{"formula": "β-Ga2O3", "sg": "C2/m", "case": "N on O's site next to interstitial H, on the O site with 3 Ga neighbours at a mean 1.91 Å, net spin 1 μB at charge +3 and 0 μB at charge +2, in a metastable form at charge +2", "xc": "DFT-r2SCAN", "remark": "the pair isn't bound at some charges; from an extrapolated curve; such values missed their lab check", "E_rel (q = +3, from the q = +2 geometry) [eV]": 1.65, "Huang–Rhys factor on the q = +3 potential energy surface, starting from the q = +2 structure": 49}
{"formula": "4H-SiC", "sg": "P63mc", "case": "Sc on Si's site next to a vacancy of C, on the hexagonal site of C and the quasi-cubic site of Si, net spin 1 μB at charge 0 and 0 μB at charge -1", "xc": "DD-r2SCAN", "remark": "the spin is unsure; a lower electronic state was found; such values missed their lab check", "E_rel (q = 0, from the q = -1 geometry) [eV]": 0.44, "Huang–Rhys factor on the q = 0 potential energy surface, starting from the q = -1 structure": 8.5, "effective vibrational quantum ħΩ at charge 0 along the generalized coordinate Q between charge states 0 and -1 [meV]": 46, "E_rel (q = -1, from the q = 0 geometry) [eV]": 0.42, "Huang–Rhys factor on the q = -1 potential energy surface, starting from the q = 0 structure": 7.8, "effective vibrational quantum ħΩ at charge -1 along the generalized coordinate Q between charge states 0 and -1 [meV]": 47}
{"formula": "ferroelectric orthorhombic hafnium dioxide", "case": "interstitial oxygen, net spin moment: 0 μB for charge +2, 1 μB for charge +1, metastable defect configuration for charge +2", "xc": "DFT-HSE06", "remark": "one charge is never the lowest (negative U); such values missed their lab check", "E_rel (q = +1, from the q = +2 geometry) [eV]": 4.35}
{"formula": "α-Al2O3", "sg": "R-3c", "case": "interstitial Ta, net spin 1 μB at charge 0 and 2 μB at charge -1, in a metastable form at charge 0", "xc": "HISS", "remark": "one charge is never the lowest (negative U); the spin is unsure; such values missed their lab check", "E_rel (q = 0, from the q = -1 geometry) [eV]": 2.24}
{"formula": "HfZrO4", "sg": "Pc", "case": "S on O's site, on the O site with 2 Hf + 2 Zr neighbours at a mean 2.19 Å, net spin 0 μB at charge +6 and 1 μB at charge +5", "xc": "DFT-HSE06", "remark": "it has rearranged away from the named sites; one charge is never the lowest (negative U); an unsure charge correction; a lower structure may be missing; such values missed their lab check", "E_rel (q = +6, from the q = +5 geometry) [eV]": 2.55, "Huang–Rhys factor on the q = +6 potential energy surface, starting from the q = +5 structure": 43, "effective vibrational quantum ħΩ at charge +6 along the generalized coordinate Q between charge states +6 and +5 [meV]": 58, "E_rel (q = +5, from the q = +6 geometry) [eV]": 1.50, "Huang–Rhys factor on the q = +5 potential energy surface, starting from the q = +6 structure": 46, "effective vibrational quantum ħΩ at charge +5 along the generalized coordinate Q between charge states +6 and +5 [meV]": 29}
{"formula": "zinc-blende gallium(III) arsenide", "case": "molybdenum interstitial, total magnetization (μB): 1 for q = +1, 0 for q = 0", "xc": "DFT-HSE06", "remark": "such values missed their lab check", "E_rel (q = +1, from the q = 0 geometry) [eV]": 0.17, "Huang–Rhys factor on the q = +1 potential energy surface, starting from the q = 0 structure": 12, "effective vibrational quantum ħΩ at charge +1 along the generalized coordinate Q between charge states +1 and 0 [meV]": 13, "E_rel (q = 0, from the q = +1 geometry) [eV]": 0.16, "Huang–Rhys factor on the q = 0 potential energy surface, starting from the q = +1 structure": 10, "effective vibrational quantum ħΩ at charge 0 along the generalized coordinate Q between charge states +1 and 0 [meV]": 15}
{"formula": "diamond cubic Si", "sg": "Fd-3m", "case": "Cr on Si's site", "xc": "DFT-HSE06", "remark": "may be too deep; unreliable, as a larger cell changes the relaxation energy greatly; this method missed its lab check on levels", "structural relaxation energy after a defect of charge -1 captures a hole [eV]": 0.18}
{"formula": "cubic yttrium(III) oxide", "sg": "Ia-3, #206", "case": "hafnium at the yttrium position, Y site in a shell of 6 O, mean radius 2.28 Å, charge states 0 and -1 with net moments of 1 μB and 0 μB respectively, the -1 state being metastable", "xc": "HISS", "remark": "a lower electronic state was found; such values missed their lab check", "E_rel (q = 0, from the q = -1 geometry) [eV]": 0.97, "Huang–Rhys factor on the q = 0 potential energy surface, starting from the q = -1 structure": 23, "effective vibrational quantum ħΩ at charge 0 along the generalized coordinate Q between charge states 0 and -1 [meV]": 35, "E_rel (q = -1, from the q = 0 geometry) [eV]": 0.74, "Huang–Rhys factor on the q = -1 potential energy surface, starting from the q = 0 structure": 18, "effective vibrational quantum ħΩ at charge -1 along the generalized coordinate Q between charge states 0 and -1 [meV]": 32}
{"formula": "c-indium sesquioxide", "case": "pair made of molybdenum at the indium position and a hydrogen interstitial, In site in a shell of 6 O, mean radius 2.19 Å, charge states +3 and +2 with net moments of 1 μB and 2 μB respectively", "xc": "DFT-r2SCAN", "remark": "the pair isn't bound at some charges; such values missed their lab check", "E_rel (q = +3, from the q = +2 geometry) [eV]": 0.89, "Huang–Rhys factor on the q = +3 potential energy surface, starting from the q = +2 structure": 18, "effective vibrational quantum ħΩ at charge +3 along the generalized coordinate Q between charge states +3 and +2 [meV]": 43, "effective vibrational quantum ħΩ at charge +2 along the generalized coordinate Q between charge states +3 and +2 [meV]": 41}
{"formula": "monoclinic ZrO2", "sg": "P21/c", "case": "Sr on Zr's site, net spin 0 μB at charge 0 and 1 μB at charge -1, in a metastable form at charge -1", "xc": "DD-r2SCAN", "remark": "one charge is never the lowest (negative U); such values missed their lab check", "E_rel (q = -1, from the q = 0 geometry) [eV]": 3.96}
{"formula": "wurtzite aluminum nitride", "case": "pair made of sulfur at the nitrogen position and the aluminum vacancy, net spin moment: 2 μB for charge 0, 1 μB for charge -1, metastable defect configuration for charge -1", "xc": "DFT-HSE06", "remark": "such values missed their lab check", "E_rel (q = 0, from the q = -1 geometry) [eV]": 0.76, "Huang–Rhys factor on the q = 0 potential energy surface, starting from the q = -1 structure": 12, "effective vibrational quantum ħΩ at charge 0 along the generalized coordinate Q between charge states 0 and -1 [meV]": 56, "E_rel (q = -1, from the q = 0 geometry) [eV]": 0.74, "Huang–Rhys factor on the q = -1 potential energy surface, starting from the q = 0 structure": 11, "effective vibrational quantum ħΩ at charge -1 along the generalized coordinate Q between charge states 0 and -1 [meV]": 59}
{"formula": "alpha-quartz silicon dioxide", "case": "pair made of zirconium at the silicon position and the oxygen vacancy, total magnetization (μB): 0 for q = 0, 1 for q = -1", "xc": "DFT-r2SCAN", "remark": "such values missed their lab check", "E_rel (q = 0, from the q = -1 geometry) [eV]": 1.04, "Huang–Rhys factor on the q = 0 potential energy surface, starting from the q = -1 structure": 24, "effective vibrational quantum ħΩ at charge 0 along the generalized coordinate Q between charge states 0 and -1 [meV]": 33, "E_rel (q = -1, from the q = 0 geometry) [eV]": 1.01, "Huang–Rhys factor on the q = -1 potential energy surface, starting from the q = 0 structure": 23, "effective vibrational quantum ħΩ at charge -1 along the generalized coordinate Q between charge states 0 and -1 [meV]": 33}
{"formula": "tetragonal rutile stannic oxide", "case": "calcium at the tin position, net spin moment: 2 μB for charge +2, 3 μB for charge +1, metastable defect configuration for charge +2", "xc": "DD-r2SCAN", "remark": "may be a broken-symmetry spin state; the spin is unsure; from an extrapolated curve; such values missed their lab check", "E_rel (q = +2, from the q = +1 geometry) [eV]": 1.20, "Huang–Rhys factor on the q = +2 potential energy surface, starting from the q = +1 structure": 37}
{"formula": "zincite (zinc(II) oxide)", "case": "phosphorus at the oxygen position, net spin moment: 0 μB for charge +3, 1 μB for charge +2, metastable defect configuration for charge +3", "xc": "DD-r2SCAN", "remark": "the same atoms are lower as another defect; a lower electronic state was found; it has rearranged away from the named sites; one charge is never the lowest (negative U); from an extrapolated curve; such values missed their lab check", "E_rel (q = +2, from the q = +3 geometry) [eV]": 1.79}
{"formula": "rutile (titania)", "case": "osmium at the titanium position, total magnetization (μB): 3 for q = +1, 2 for q = 0", "xc": "DD-r2SCAN", "remark": "depends on the cell's size; such values missed their lab check", "E_rel (q = +1, from the q = 0 geometry) [eV]": 0.92, "Huang–Rhys factor on the q = +1 potential energy surface, starting from the q = 0 structure": 20, "effective vibrational quantum ħΩ at charge +1 along the generalized coordinate Q between charge states +1 and 0 [meV]": 38, "E_rel (q = 0, from the q = +1 geometry) [eV]": 0.81, "Huang–Rhys factor on the q = 0 potential energy surface, starting from the q = +1 structure": 18, "effective vibrational quantum ħΩ at charge 0 along the generalized coordinate Q between charge states +1 and 0 [meV]": 35}
{"formula": "β-silicon nitride", "case": "pair made of titanium at the silicon position and a hydrogen interstitial, net spin moment: 1 μB for charge 0, 0 μB for charge -1, metastable defect configuration for charge -1", "xc": "DFT-HSE06", "remark": "a lower electronic state was found; such values missed their lab check", "E_rel (q = 0, from the q = -1 geometry) [eV]": 1.15, "Huang–Rhys factor on the q = 0 potential energy surface, starting from the q = -1 structure": 22, "effective vibrational quantum ħΩ at charge 0 along the generalized coordinate Q between charge states 0 and -1 [meV]": 46, "E_rel (q = -1, from the q = 0 geometry) [eV]": 0.84, "Huang–Rhys factor on the q = -1 potential energy surface, starting from the q = 0 structure": 17, "effective vibrational quantum ħΩ at charge -1 along the generalized coordinate Q between charge states 0 and -1 [meV]": 41}
{"formula": "alpha-gallium(III) nitride", "case": "pair made of iron at the gallium position and a hydrogen interstitial, net spin moment: 5 μB for charge +1, 4 μB for charge 0, metastable defect configuration for charge +1", "xc": "DFT-r2SCAN", "remark": "such values missed their lab check", "E_rel (q = +1, from the q = 0 geometry) [eV]": 0.52, "E_rel (q = 0, from the q = +1 geometry) [eV]": 1.28}
{"formula": "zinc-blende ZnS", "sg": "F-43m, #216", "case": "zinc vacancy, total magnetization (μB): 0 for q = 0, 1 for q = -1", "xc": "DFT-HSE06", "remark": "one charge is never the lowest (negative U); such values missed their lab check", "E_rel (q = -1, from the q = 0 geometry) [eV]": 2.41}